Calculations on orthorhombic Au2 Cs1 O4 Rb1 (space group #38) (at p = 3 GPa) with HSE06 hybrid DFT yield a volume of 20.7 Å³/atom.
Calculations on Co2Al2SiGe (space group Imma) with r2SCAN meta-GGA yield a lowest optical phonon at the zone centre (negative if imaginary) of 146.1 cm⁻¹.
With HSE06 hybrid DFT, we obtain for tetragonal Br5 Cs2 Mo1 O1 (space group #107) (-1.5% (001) biaxial strain) a lattice constant a of 7.621 Å, a lattice constant c of 11.04 Å, a density of 4.025 g/cm³, a mean distance to the nearest neighbour of 2.658 Å, a shortest distance from Cs to its first shell of neighbours of 3.817 Å and a longest distance from Cs to its first shell of neighbours of 3.911 Å.
Calculations on rhombohedral Mg1 O6 Sc2 Si1 (space group #148) with PET-OMat-S (machine-learned potential) (remark: without LO-TO splitting) yield a highest zone-center phonon frequency of 721 cm-1.
With DFT (PBEsol), we obtain for tetragonal As2 Cu1 Se2 Tl3 (space group #115) a lowest optical phonon at the zone centre (negative if imaginary) of 22.58 cm⁻¹, a mean lattice thermal conductivity at 300 K of 3.275 W/(m K), a lattice thermal conductivity across the c axis at 300 K of 3.590 W/(m K) and a mean lattice thermal conductivity at 300 K with a single isotope of each element of 3.283 W/(m K).
With DFT (PBEsol), we obtain for MgCaAuAg (space group F-43m) a lowest optical phonon at the zone centre (negative if imaginary) of 58.01 cm⁻¹.
Calculations on triclinic Au2 Cs2 S3 Se1 Zr1 (space group #1) with DFT (PBEsol) yield an elastic Debye temperature of 184.5 K.
With r2SCAN meta-GGA, we obtain for orthorhombic Al1 In3 P2 Sb2 (space group #25) (remark: without LO-TO splitting) a highest zone-center phonon frequency of 357 cm-1.